Computed values

FrSeF6 (#166); DFT-r2SCAN; E_above_hull: 29 meV atom⁻¹; mass per unit volume: 4.48 g/cm3; formation enthalpy with spin-orbit coupling: -2.069 eV per atom
La4O3Br4 (#25); DFT-r2SCAN; average volume per atom: 23.4 Å³ per atom
Rb2HgSnTe4 (#121); r²SCAN+rVV10 shifted to the HSE06 gap; n(E ⊥ c) at 589 nm: 3.37; RI at 589 nm (along c): 3.93
C4H18CaCl2O8 (#15); r²SCAN+rVV10; elastic tensor component C46: -4.9 GPa
Ni9GaAl2 (#123); DFT-r2SCAN; volume-normalized absorption cross section of a small nanosphere in water (400–700 nm): 17 μm²/μm³; volume-normalized absorption cross section of a small nanosphere in water (700–1350 nm): 3.1 μm²/μm³
CaIrPt (#74); DFT-r2SCAN; μ0M: 0.025 T; degree of spin polarisation at the Fermi energy: -3 %
La2Pd3Ge2 (#12); DFT-r2SCAN; average volume per atom: 20.7 Å³ per atom
CaRhB4 (#65); DFT-r2SCAN; mean Bader basin volume V_Bader of Ca: 10.8 Å³; mean Bader basin volume V_Bader of Rh: 14.6 Å³; mean Bader basin volume V_Bader of B: 8.8 Å³
Sr4Sb3 (#220); r²SCAN+rVV10; bulk modulus K: 36 GPa
C16H10Br2O3 (#2); r²SCAN+rVV10 shifted to the HSE06 gap; direct-transition absorption onset at α = 1 × 10⁴ cm⁻¹: 3.42 eV; calculated absorption threshold measured from the band-gap energy: 0.02 eV; direct-transition absorption onset at α = 10 × 10⁴ cm⁻¹: 3.42 eV; direct optical absorption coefficient α at λ = 589 nm: 0.00 per μm; maximum theoretical PV efficiency for a 0.5-micrometer-thick absorber (direct absorption only): 1.6 %
YZr2B6 (#191); DFT-r2SCAN; N(EF): 0.17 per eV per atom
In2Sb (P-3m1); r²SCAN+rVV10; Fermi-level DOS including spin-orbit effects: 0.39 per eV per atom
V4AlSiC2 (#187); DFT-r2SCAN; interband imaginary permittivity ε″ at 3 eV: 13; interband imaginary permittivity ε″ at 5 eV: 15
Ca5Si2N6 (#15); DFT-HSE06; calculated minimum direct band gap: 3.54 eV; calculated band gap including spin-orbit coupling: 3.34 eV
Pt6GaSn (#121); DFT-r2SCAN; volume-normalized absorption cross section of a small nanosphere in water (400–700 nm): 9.5 μm²/μm³; volume-normalized absorption cross section of a small nanosphere in water (700–1350 nm): 2.3 μm²/μm³
CrFe8 (#139); DFT-r2SCAN; interband imaginary permittivity ε″ at 0.5 eV: 62; interband imaginary permittivity ε″ at 0.75 eV: 48; interband imaginary permittivity ε″ at 1 eV: 38; interband imaginary permittivity ε″ at 1.25 eV: 32; interband imaginary permittivity ε″ at 1.5 eV: 30; interband imaginary permittivity ε″ at 2 eV: 25